Computed values

1. Si hopping along Si⁰-C(for Si¹⁺)-O at a Si(110)/SiO2 interface, model G (entry 55: Si-Si 2.34 Å, Si-O-Si 150°) at +1.0% strain: hybrid DFT (HSE06) E$_{form}$ vs. the atom in crystalline Si 2.73 eV, total-energy change for the migration step -2.45 eV
2. oxygen on a monolayer of Ni on Cu(111): the mean of r²SCAN and BEEF-vdW oxygen adsorption energy (θ = 1/4 ML) -2.63 eV, differential O adsorption energy from 1/4 to 1/2 ML -1.73 eV, O adsorption energy (θ = 1/2 → 1 ML) -0.22 eV, ΔΦ at 1/4 ML 0.75 eV, frequency of the oxygen vibration normal to the surface at 1/4 ML coverage 473 1/cm, energy change on swapping the surface and subsurface layers under oxygen 0.34 eV/atom
3. a Σ9(221) grain boundary in Mo with S in hole 1: DFT (r2SCAN) E$_{seg}$ per defect -2.84 eV, γ$_{GB}$ 0.75 J/m^2, excess volume per unit grain boundary area 0.593 Å
4. Σ17(410) boundary in copper whose small-volume substitutional site is occupied by sulfur: r²SCAN (our DFT code, on a learned potential's structure, mesh ang: 28, transmission mesh ang: 130) area-specific resistance 0.642 fΩ m²
5. O* on Pt_ML/Ru(0001) after O$_2$ exposure (3 L, T = 350 K): kinetic Monte Carlo on r²SCAN (VASP) O adatom coverage 0.00 ML
6. Σ11(332) grain boundary in W with B at interstitial site 2, N at interstitial site 3 and P at the most open substitutional site: r²SCAN (CP2K, on a learned potential's structure, mesh ang: 28, transmission mesh ang: 130) area-specific resistance 1.696 fΩ m²
7. Bi hopping along Si⁰-Si³⁺-O at a Si(001)/SiO2 interface, model A (entry 1: Si-Si 2.39 Å, Si-O-Si 118°) at +1.0% strain: HSE06 (VASP, on a learned potential's structure, mesh: 2, spin orbit: False) migration barrier 0.81 eV
8. a Σ3(112) grain boundary in Cu with O in hole 3, in a 2-fold cell: PET-MAD (a learned potential) E$_{seg}$ per defect -0.83 eV, excess volume per unit grain boundary area 0.446 Å
9. O/Fe(110) at -2% strain: r²SCAN (VASP, four layers) oxygen adsorption energy (θ = 1/4 ML) -3.62 eV
10. As-doped a-Ti$_{0.50}$(Si,Ge)0.50/Si$_{0.5}$Ge$_{0.5}$ contact (sample 22, dopant on Ge site 3 in plane 4, with 2 Ge and 2 Si neighbors): DFT (r2SCAN) change in volume relative to the undoped structure 1.77 Å3, residual energy following removal of the dopant impurity 0.00074 eV, size of the volume change retained after the dopant is taken out 0.31 Å3
11. O/Th(111) at -3% strain: BEEF-vdW (VASP, free layers: 2, k points: 12, layers: 4, spin orbit: False) oxygen adsorption energy (θ = 1/4 ML) -5.12 eV
12. Sb for Ge in the film (site 3, with 1 Ti and 3 Ge as neighbours) at a contact of amorphous Ti0.50(Si,Ge)0.50 on Si0.5Ge0.5, sample 11: DFT (r2SCAN) change in volume relative to the undoped structure 5.27 Å3, residual energy following removal of the dopant impurity 0.00081 eV, size of the volume change retained after the dopant is taken out 0.081 Å3
13. Σ19(331) GB in Cu: r²SCAN (VASP, on a learned potential's structure, cutoff ev: 450, mesh ang: 45) γ$_{GB}$ 0.92 J/m^2
14. the insertion of SiCl(OH) into H3Si-SiH3: MP2 (PySCF) barrier to insertion 98.91 kJ/mol
15. O/Ir(111) at -2% strain: the mean of r²SCAN and BEEF-vdW oxygen adsorption energy (θ = 1/4 ML) -1.48 eV, differential O adsorption energy from 1/4 to 1/2 ML -1.17 eV, O adsorption energy (θ = 1/2 → 1 ML) 0.02 eV, ΔΦ at 1/4 ML 0.30 eV, frequency of the oxygen vibration normal to the surface at 1/4 ML coverage 507 1/cm, energy change on swapping the surface and subsurface layers under oxygen 0.00 eV/atom
16. Al-on-Si substitution with 1 Ti, 2 Ge and 2 Si neighbours at the a-Ti$_{0.33}$(Si,Ge)0.67-on-Si$_{0.5}$Ge$_{0.5}$ contact (layer 1, site 2, sample 2): HSE06 + SOC segregation energy E$_{seg}$ from the bulk -0.54 eV, change in n-type Schottky barrier height 0.110 eV
17. B dopant occupying Si site 2 in plane 1 of an amorphous Ti$_{0.50}$Si$_{0.50}$ contact to Si (2 Ti and 3 Si nearest neighbors, sample 16): HSE06 + SOC segregation energy E$_{seg}$ from the bulk -0.5 eV, change in n-type Schottky barrier height -0.183 eV
18. oxygen on a monolayer of Ir on Pt(111) at -0.5% strain: the mean of r²SCAN and BEEF-vdW oxygen adsorption energy (θ = 1/4 ML) -2.15 eV, frequency of the oxygen vibration normal to the surface at 1/4 ML coverage 454 1/cm, energy change on swapping the surface and subsurface layers under oxygen 0.20 eV/atom
19. Σ11(332) GB in molybdenum with its compressed site left vacant: r²SCAN (our DFT code, on a learned potential's structure, lead ang: 30, mesh ang: 28, transmission mesh ang: 130) area-specific resistance 0.822 fΩ m²
20. oxygen on a monolayer of Tc on Rh on Re(0001): the mean of r²SCAN and BEEF-vdW oxygen adsorption energy (θ = 1/4 ML) -3.90 eV, differential O adsorption energy from 1/4 to 1/2 ML -3.43 eV, O adsorption energy (θ = 1/2 → 1 ML) -3.09 eV, ΔΦ at 1/4 ML 0.00 eV, frequency of the oxygen vibration normal to the surface at 1/4 ML coverage 485 1/cm, energy change on swapping the surface and subsurface layers under oxygen 0.45 eV/atom
21. oxygen adsorbed on V(110) after dosing 200 L O$_2$ at 400 K: kinetic Monte Carlo on BEEF-vdW (VASP) O adatom coverage 1 ML
22. B dopant occupying Si site 2 in plane 1 of an amorphous Ni$_{0.50}$Si$_{0.50}$ contact to Si (1 Ni and 3 Si nearest neighbors, sample 3): DFT (r2SCAN) change in volume relative to the undoped structure -10.5 Å3, residual energy following removal of the dopant impurity 0.0011 eV, size of the volume change retained after the dopant is taken out 0.35 Å3
23. O/Re(0001) at +2% strain: the mean of r²SCAN and BEEF-vdW oxygen adsorption energy (θ = 1/4 ML) -3.70 eV, ΔΦ at 1/4 ML 0.09 eV, energy change on swapping the surface and subsurface layers under oxygen 0.00 eV/atom
24. S for Ge in plane 5 (site 3, with 1 Ge and 3 Si as neighbours) at a contact of amorphous Ti0.50(Si,Ge)0.50 on Si0.5Ge0.5, sample 4: HSE06 + SOC segregation energy E$_{seg}$ from the bulk -0.49 eV, change in n-type Schottky barrier height -0.572 eV